Computed values

## monoclinic zirconia (P21/c), diffusion of interstitial chromium, path: the lowest for long-range travel along one line, charge +3
r²SCAN results
remark: a rival form or path lies close; the supercell may bias an open shell's anisotropy; not checked against measurements
lowest eigenvalue of the saddle-point elastic dipole tensor relative to the orientation-averaged ground state (positive for lattice expansion): -1.8 eV
ΔP_2 (ΔP_1 ≤ ΔP_2 ≤ ΔP_3), principal values of the saddle-point elastic dipole minus the orientation-averaged ground-state dipole, positive = expansive: 10.8 eV
largest principal value of the saddle-point elastic dipole tensor relative to the orientationally averaged ground-state dipole tensor (positive for lattice expansion): 16.0 eV

## MoSi2 (I4/mmm), (112) surface, outer planes as cut: Si/Si/Mo/Si at depths of 0.0/0.7/1.3/2.0 Å, axes: 3.2 × 3.2 × 7.9 Å
optB88-vdW//rev-vdW-DF2 results
remark: not checked against measurements
E_vac − E_F: 4.64 eV
measured: MoSi2 (I4/mmm): work function = 4.5 eV